Computed values

Within r²SCAN+rVV10, Ag2SiAs2 in No. 122 is found to have a bulk elastic modulus of 82 GPa. Within r²SCANh, Mg11InSe4S8 in No. 1 is found to have a ΔE_f of -1.50 eV per atom. Dy2MgGeO6 in No. 14 was studied in HSE06 hybrid DFT, where its electronic contribution to the dielectric constant equals 3.78, its minimum optical phonon frequency at q = 0 equals 90 cm-1 and its top of the phonon spectrum at Γ with the LO–TO correction applied equals 702 cm-1. VCr2B4 in No. 71 (spin-unpolarized) was studied in r2SCAN meta-GGA, where its bulk elastic modulus equals 312 GPa.